Computed values

| compound | system | method | remark | ΔEB(Al 2p3/2) relative to the substrate line [eV] | Al 2p3/2 BE shift from the substrate line (initial-state part only) [eV] | final-state contribution to the Al 2p3/2 core-level shift relative to the substrate peak [eV] |
|---|---|---|---|---|---|---|
| clean (0001) face of Al2O3 in the alpha phase | surface Al atom (bonded to 3 O, and to Cl of the adsorbate; 0.4 Å above the adsorbate-free surface's top heavy atom; one of 3 alike) beside intact adsorbed ZrCl4, coverage 0.73 per nm² | r2SCAN ΔSCF on r2SCAN+rVV10 geometries | its lab check passed, but had no case like this | 0.40 | 0.20 | 0.20 |